crystal, system, theory, remark, result
bilayer of BiTeBr (Te-Bi-Br from the bottom) in AbC BaC stacking, "registry given bottom first, anions in caps", r²SCAN+rVV10, not checked against measurements, "highest valence-band energy minus the top-side vacuum energy, at 0.24 of the way from the Γ point to the K point -6.752 eV; layer-resolved VBM weight (layer 1, numbered bottom to top) 5 %; layer-resolved VBM weight (layer 2, numbered bottom to top) 95 %; Γ-point CB edge position vs. top vacuum level -5.531 eV; proportion of the conduction-band-edge state localised in layer 1 from the bottom 92 %; proportion of the conduction-band-edge state localised in layer 2 from the bottom 8 %"
4L GaS (AbbA BccB CbbC AccA stacking), "registry given bottom first, anions in caps", rev-vdW-DF2 with spin-orbit coupling, not checked against measurements, "highest valence-band energy minus the top-side vacuum energy, at 0.10 of the way from the Γ point to the K point -5.903 eV; layer-resolved VBM weight (layer 1, numbered bottom to top) 14 %; layer-resolved VBM weight (layer 2, numbered bottom to top) 36 %; layer-resolved VBM weight (layer 3, numbered bottom to top) 36 %; layer-resolved VBM weight (layer 4, numbered bottom to top) 14 %; Γ-point CB edge position vs. top vacuum level -4.163 eV"
a bilayer of BiTeCl (Cl-Bi-Te from the bottom) on BiTeCl (Te-Bi-Cl from the bottom) in AbC AbC stacking, "sites lettered from the bottom, anions in capitals", rev-vdW-DF2, not checked against measurements, valence-band maximum (VBM) vs. vacuum above the slab -5.998 eV
heterostructure of monolayer HfSe₂ on polar monolayer CuBiP₂Se₆, "√3×√3 supercell stacked on 1×1 with a 30° rotation, lattice mismatch taken up by the polar layer, whose dipole points towards the HfSe₂ on its side with Cu", rev-vdW-DF2, not checked against measurements, "valence-band maximum (VBM) vs. vacuum above the slab -5.652 eV; E_C − E_vac,top -5.183 eV"
AbbA/CaaC/AccA/CbbC-stacked 4-layer GaSe, "registry given bottom first, anions in caps", rev-vdW-DF2 with spin-orbit coupling, not checked against measurements, "highest valence-band energy minus the top-side vacuum energy, at 0.11 of the way from the Γ point to the K point -5.426 eV; layer-resolved VBM weight (layer 1, numbered bottom to top) 16 %; layer-resolved VBM weight (layer 2, numbered bottom to top) 34 %; layer-resolved VBM weight (layer 3, numbered bottom to top) 34 %; layer-resolved VBM weight (layer 4, numbered bottom to top) 16 %; Γ-point CB edge position vs. top vacuum level -4.409 eV"
bilayer of H-MoSTe (S-Mo-Te from the bottom) in AbA BcB stacking, "registry given bottom first, anions in caps", HSE06 on r²SCAN+rVV10 geometries, "not checked against measurements; rough, as the gap is nearly or fully closed", "valence-band maximum (VBM) at Γ vs. vacuum above the slab -3.383 eV; layer-resolved VBM weight (layer 1, numbered bottom to top) 98 %; layer-resolved VBM weight (layer 2, numbered bottom to top) 2 %; conduction band edge at K with respect to the vacuum level above the slab -3.235 eV; proportion of the conduction-band-edge state localised in layer 1 from the bottom 0.00 %; proportion of the conduction-band-edge state localised in layer 2 from the bottom 100 %"
a CuInP2S6-type monolayer of AgBiP2S6, "relaxed from a polar start, dipole pointing up", PBEsol, not checked against measurements, "valence-band maximum (VBM) vs. vacuum above the slab -6.021 eV; E_C − E_vac,top -4.040 eV"
AbC BaC structure of the antiparallel (AP) bilayer with MgCl₂ above PtSe₂, "stacking written from the bottom layer up, anion sites capitalized, lattice mismatch fully accommodated by strain", r²SCAN+rVV10, not checked against measurements, "highest valence-band energy minus the top-side vacuum energy, at 0.10 of the way from the Γ point to the K point -5.745 eV; layer-resolved VBM weight (layer 1, numbered bottom to top) 100 %; layer-resolved VBM weight (layer 2, numbered bottom to top) 0.00 %; E_CBM(0.72 Γ→K) − E_vac (top side) -4.194 eV; proportion of the conduction-band-edge state localised in layer 1 from the bottom 100 %; proportion of the conduction-band-edge state localised in layer 2 from the bottom 0.00 %"